- W4MoCAs4 (#156), -2.25% biaxial strain in the (11-20) plane: PBE density of electronic states g(E) within roughly 0.2 eV on either side of the Fermi level 0.439 states/eV per atom, strain energy 19.98 meV atom⁻¹, mean in-plane normal stress in the tension-positive convention -9.655 GPa